{"formula": "Al2W4Nb5Ta", "sg": "I4mm", "xc": "PBEsol", "density of electronic states g(E) within roughly 0.4 eV on either side of the Fermi level [states/eV per atom]": 0.609}
{"formula": "RuCo3NiAg3", "sg": "P1", "case": "P1 order with 47% unlike pairs", "xc": "HSE06", "density of electronic states g(E) within roughly 0.4 eV on either side of the Fermi level [states/eV per atom]": 0.304, "spin polarization near the Fermi level [%]": -21.16, "maximum site-projected spin moment [Bohr magnetons]": 2.236}
{"formula": "Sn3TaSSe7", "sg": "P3m1", "xc": "LDA", "density of electronic states g(E) within roughly 0.4 eV on either side of the Fermi level [states/eV per atom]": 0.220}
{"formula": "NiFeCaSi2", "sg": "I-4m2", "xc": "r2SCAN+rVV10", "density of electronic states g(E) within roughly 0.4 eV on either side of the Fermi level [states/eV per atom]": 0.480}